Calculated properties

According to HSE06, SrCaAu2Ga2 [P-3m1, no. 164] (-3% [0001] uniaxial strain, lateral dimensions fixed) has a computed bandgap of 0.00 eV.
According to r2SCAN, RuAl2 [I4/mmm] has an atomic volume of 13.7 Å³ per atom.